Calculated properties

Formula & Symmetry & Method & Computed smallest direct gap [eV] \\
\hline
tetragonal ordered Mg$_{0.2}$Cd$_{0.8}$O & #82 & HSE06 hybrid DFT & 1.63 \\